PBE barriers and bonds in kinetic Monte Carlo gives palladium homoepitaxy on the (100) surface at a growth temperature of 325 K and a growth rate of 0.02 ML/s a log₁₀ of the surface density of islands in 1/cm² of 13.12 and a fraction of the seed layer still exposed at 1 ML of 15.2 %.
PBE barriers and bonds in kinetic Monte Carlo predicts that aluminum homoepitaxy on the (100) surface at a growth temperature of 320 K and a growth rate of 2 ML/s has a log₁₀ of the surface density of islands in 1/cm² of 12.58 and a fraction of the seed layer still exposed at 1 ML of 2.84 %.
PBE barriers and bonds in kinetic Monte Carlo gives copper homoepitaxy on the (100) surface at a growth temperature of 400 K and a growth rate of 4 ML/s a log₁₀ of the surface density of islands in 1/cm² of 12.75 and a fraction of the seed layer still exposed at 1 ML of 7.82 %.
PBE barriers and bonds in kinetic Monte Carlo gives Au deposited on Pd(100) at 290 K and 0.003 ML/s a log₁₀ of the surface density of islands in 1/cm² of 12.58 and a fraction of the seed layer still exposed at 1 ML of 3.07 %.
PBE barriers and bonds in kinetic Monte Carlo gives Ag/Pd(100) (ε = +2%, T = 400 K, F = 12 ML/s) a log₁₀ of the surface density of islands in 1/cm² of 12.57 and a fraction of the seed layer still exposed at 1 ML of 3.65 %.